{"compound": "monoclinic SnPb2Ca3Te6", "space_group": "C2/m, #12", "method": "r²SCAN+rVV10", "crystal density [g/cm^3]": 5.93, "E_hull (compound itself excluded from the hull) [meV/atom]": 34, "E_coh [eV atom⁻¹]": 3.73}
{"compound": "triclinic Nb3Ti8SbO26", "space_group": "P1, #1", "method": "DFT (r2SCAN)", "crystal density [g/cm^3]": 4.78, "E_hull (compound itself excluded from the hull) [meV/atom]": 18, "E_coh [eV atom⁻¹]": 6.52}
{"compound": "rhombohedral Pd2Te3", "space_group": "R-3, #148", "method": "DFT (r2SCAN)", "crystal density [g/cm^3]": 8.05, "E_hull (compound itself excluded from the hull) [meV/atom]": 21, "E_coh [eV atom⁻¹]": 3.33, "N(EF) [per eV per atom]": 0.53}
{"compound": "NaTi2O3", "space_group": "P-3m1", "method": "DFT (r2SCAN)", "crystal density [g/cm^3]": 4.45, "E_hull (compound itself excluded from the hull) [meV/atom]": 66, "E_coh [eV atom⁻¹]": 5.83, "N(EF) [per eV per atom]": 0.12}
{"compound": "tetragonal BiLi7S2", "space_group": "I4/mmm, #139", "method": "r²SCAN+rVV10", "crystal density [g/cm^3]": 3.20, "E_hull (compound itself excluded from the hull) [meV/atom]": 54, "E_coh [eV atom⁻¹]": 3.11}
{"compound": "wurtzite-derived BeCN2", "method": "DFT (r2SCAN)", "crystal density [g/cm^3]": 3.32, "E_hull (compound itself excluded from the hull) [meV/atom]": 128, "E_coh [eV atom⁻¹]": 5.71}
{"compound": "Ta14TlGa3SnC10", "space_group": "P3m1", "method": "DFT (r2SCAN)", "crystal density [g/cm^3]": 13.46, "E_coh [eV atom⁻¹]": 7.53, "N(EF) [per eV per atom]": 0.229}
{"compound": "hexagonal Re5CN", "space_group": "P-6m2, #187", "method": "DFT (r2SCAN)", "crystal density [g/cm^3]": 19.04, "E_hull (compound itself excluded from the hull) [meV/atom]": 11, "E_coh [eV atom⁻¹]": 7.13, "N(EF) [per eV per atom]": 0.30}
{"compound": "monoclinic MoSb11As12Te36", "space_group": "Pm, #6", "method": "r²SCAN+rVV10", "crystal density [g/cm^3]": 6.15, "E_hull (compound itself excluded from the hull) [meV/atom]": 29, "E_coh [eV atom⁻¹]": 2.78, "N(EF) [per eV per atom]": 0.00}
{"compound": "triclinic OsPr6Br10", "space_group": "P-1, #2", "method": "r²SCAN+rVV10", "crystal density [g/cm^3]": 5.21, "E_hull (compound itself excluded from the hull) [meV/atom]": -9}
{"compound": "tetragonal ZnHf2SbAs2", "space_group": "P-4m2, #115", "method": "DFT-LDA", "crystal density [g/cm^3]": 10.29, "E_hull (compound itself excluded from the hull) [meV/atom]": 86, "N(EF) [per eV per atom]": 0.41}
{"compound": "tetragonal HfCr4La11N20", "space_group": "P4, #75", "method": "DFT (r2SCAN)", "crystal density [g/cm^3]": 6.79, "E_hull (compound itself excluded from the hull) [meV/atom]": 78, "E_coh [eV atom⁻¹]": 5.78, "N(EF) [per eV per atom]": 0.20}
{"compound": "monoclinic VS3", "space_group": "P2_1/m, #11", "method": "r²SCAN+rVV10", "crystal density [g/cm^3]": 3.43, "E_hull (compound itself excluded from the hull) [meV/atom]": 23, "E_coh [eV atom⁻¹]": 4.33}
{"compound": "hexagonal Ti16Hf8CsC16S12", "space_group": "P-6m2, #187", "method": "DFT (r2SCAN)", "crystal density [g/cm^3]": 5.93, "E_hull (compound itself excluded from the hull) [meV/atom]": 83, "E_coh [eV atom⁻¹]": 6.62, "N(EF) [per eV per atom]": 0.42}
{"compound": "triclinic Ti3Cu2O7", "space_group": "P-1, #2", "method": "r²SCAN+U", "crystal density [g/cm^3]": 4.29, "E_hull (compound itself excluded from the hull) [meV/atom]": 43}
{"compound": "triclinic Sn3ZnAg7GdTe4Se8", "space_group": "P1, #1", "method": "r²SCAN+rVV10", "crystal density [g/cm^3]": 5.90, "E_hull (compound itself excluded from the hull) [meV/atom]": 129, "E_coh [eV atom⁻¹]": 3.29}
{"compound": "cubic AlZr3C", "space_group": "Pm-3m, #221", "method": "DFT (r2SCAN)", "crystal density [g/cm^3]": 5.63, "E_hull (compound itself excluded from the hull) [meV/atom]": 79, "E_coh [eV atom⁻¹]": 6.26, "N(EF) [per eV per atom]": 0.41}
{"compound": "trigonal Th2CsP3", "space_group": "P-3m1, #164", "method": "r²SCAN+rVV10", "crystal density [g/cm^3]": 6.23, "E_hull (compound itself excluded from the hull) [meV/atom]": 19, "E_coh [eV atom⁻¹]": 5.35}
{"compound": "cubic Zn8Ni2Li3", "space_group": "I-43m, #217", "method": "DFT (r2SCAN)", "crystal density [g/cm^3]": 6.39, "E_hull (compound itself excluded from the hull) [meV/atom]": 21, "E_coh [eV atom⁻¹]": 2.18, "N(EF) [per eV per atom]": 0.43}
{"compound": "tetragonal RhAcSi3", "space_group": "I4mm, #107", "method": "DFT (PBEsol)", "crystal density [g/cm^3]": 7.46, "N(EF) [per eV per atom]": 0.38}
{"compound": "monoclinic ordered W0.5Mo0.5O3", "space_group": "P2_1/m, #11", "method": "r²SCAN+U", "crystal density [g/cm^3]": 6.03, "E_hull (compound itself excluded from the hull) [meV/atom]": 58}
{"compound": "Ti36N43", "space_group": "R3", "method": "DFT (r2SCAN)", "crystal density [g/cm^3]": 4.81, "E_hull (compound itself excluded from the hull) [meV/atom]": 44, "E_coh [eV atom⁻¹]": 6.51, "N(EF) [per eV per atom]": 0.25}
{"compound": "WGa", "space_group": "P4/nmm", "method": "DFT (r2SCAN)", "crystal density [g/cm^3]": 13.55, "E_hull (compound itself excluded from the hull) [meV/atom]": 155, "E_coh [eV atom⁻¹]": 5.30, "N(EF) [per eV per atom]": 0.28}
{"compound": "rhombohedral ZnPt8", "space_group": "R-3, #148", "method": "DFT (r2SCAN)", "crystal density [g/cm^3]": 19.88, "E_hull (compound itself excluded from the hull) [meV/atom]": 31, "E_coh [eV atom⁻¹]": 5.37, "N(EF) [per eV per atom]": 1.31}